With HSEsol, we obtain for SnGe12Si3 (space group P3m1) a theoretical energy separation between the highest filled and lowest empty states of 0.070 eV.